Calculated properties

* Pb2Ir2O7 in Fd-3m, #227: r2SCAN meta-GGA E_f -1.1 eV per atom
* Mn3CdB in Pm-3m, #221: r2SCAN meta-GGA E_f -0.1 eV per atom
* Lu15TaW7TcO48 in P1, #1: r2SCAN meta-GGA E_f -3.2 eV per atom
* CsLa2RuTe2 in P-3m1, #164: r2SCAN meta-GGA E_f -0.9 eV per atom
* Cu3AsSe2S2 in C2, #5: HSE06 hybrid DFT E_f -0.3 eV per atom
* Zr2Ni2InSb in P-4m2: DFT-LDA E_f -0.7 eV per atom
* Nb3VCo2Ni2Sn4 in Cmm2, #35: r2SCAN meta-GGA E_f -0.2 eV per atom
* CsRh3O6 in P41: r2SCAN meta-GGA E_f -1.1 eV per atom
* Zr4NbHgCdTlB8 in P3m1, #156: r2SCAN meta-GGA E_f -0.8 eV per atom
* wurtzite boron monoarsenide: HSE06 hybrid DFT E_f -0.1 eV per atom
* Sr2Bi2O7 in Imma, #74: DFT (PBEsol) E_f -1.8 eV per atom
* ordered Hf0.5Zr0.5N in I41/amd, #141: r2SCAN meta-GGA E_f -1.9 eV per atom
* Sr3GaO in Imma, #74: r2SCAN meta-GGA E_f -1.4 eV per atom
* PtTh2N2 in P-3m1, #164: r2SCAN meta-GGA E_f -1.6 eV per atom
* BaY2Te4 in I-42d, #122: r²SCAN+rVV10 E_f -1.7 eV per atom
* Mn4NiBi2 in I4/mcm, #140: r2SCAN meta-GGA E_f -0.1 eV per atom
* CaNi9Rh3Ge2As5 in Pm: r2SCAN meta-GGA E_f -0.4 eV per atom
* In4GeTe4 in Pa-3, #205: r²SCAN+rVV10 E_f -0.3 eV per atom
* Sc2HfO5 in Cmcm, #63: r2SCAN meta-GGA E_f -3.8 eV per atom
* Ir6BeZnGa4 in P4mm, #99: r2SCAN meta-GGA E_f -0.5 eV per atom
* YNi6Pt24Pb in P4/mmm: r2SCAN meta-GGA E_f -0.2 eV per atom
* BSe (boron monoselenide) in P63/mmc, #194: HSE06+D3 E_f -0.2 eV per atom
* Ag7CmTiV7O8F32 in P1, #1: r2SCAN meta-GGA E_f -2.6 eV per atom
* LaNi4Si in Cmmm, #65: DFT (PBEsol) E_f -0.6 eV per atom
* HfIrSi in Pnma: r2SCAN meta-GGA E_f -1.2 eV per atom
* KVO3 (potassium vanadium trioxide) in Pbcn, #60: r2SCAN meta-GGA E_f -2.5 eV per atom; vs expt.: KVO3 (orthorhombic, Pbcm): formation enthalpy = -1170 kJ/mol
* IrPt in P4/nmm: revTPSS E_f 0.0 eV per atom
* Ca7Bi2S10 in P1, #1: r2SCAN meta-GGA E_f -1.9 eV per atom
* Bi2CdZnO4Cl2 in Pm, #6: r²SCAN+D4 E_f -1.4 eV per atom
* Ag3NbSe4 in P-43m: r²SCAN+rVV10 E_f -0.4 eV per atom
* YBi(BO3)2 in Pmn21, #31: r2SCAN meta-GGA E_f -2.6 eV per atom
* RbK2Tl2In2I7 in I4/mmm, #139: HSE06 hybrid DFT E_f -1.1 eV per atom